CF3C(O)CCO on Rh(100)
functional: RPBE//rev-vdW-DF2
remark: the same calculation in rev-vdW-DF2 missed its lab check
ΔE_form (ref. H2O(g), CH4(g), HF(g), H2(g)): 8.66 eV